r2SCAN+rVV10 gives KCrTe$_{2}$ (R$\bar{3}$m) (remark: the magnetic order is undecided) a magnetic moment per atom of 0.8 μ_B/atom. SCAN predicts that Mn4PbAs2 (P63/mmc) has a magnetic moment per atom of 0.0 μ_B/atom. HSE06 gives SrB$_{4}$O$_{7}$ (strontium tetraborate) (C2) a magnetic moment per atom of 0.0 μ_B/atom. r2SCAN predicts that Au2TaF3 (C2/c) has a magnetic moment per atom of 0.0 μ_B/atom. r2SCAN+rVV10 predicts that AlSbO$_{3}$ (P4/nmm) has a magnetic moment per atom of 0.0 μ_B/atom. r2SCAN+rVV10 predicts that KCuS (Cmcm) has a magnetic moment per atom of 0.0 μ_B/atom. r2SCAN+U gives Rb$_{14}$Fe$_{17}$O$_{32}$ (R32) a magnetic moment per atom of 0.1 μ_B/atom. r2SCAN+U predicts that Ba$_{2}$Sr$_{6}$Ti$_{5}$Re$_{3}$O$_{24}$ (R$\bar{3}$) (remark: the magnetic order is undecided) has a magnetic moment per atom of 0.1 μ_B/atom.